Calculated properties

gaseous Ni(Me-amd)2, name: bis(N,N'-dimethylacetamidinato)nickel by PBE0-D3(BJ)//ωB97X-D3(BJ) -> ΔE_elec(triplet − singlet) 0.21 eV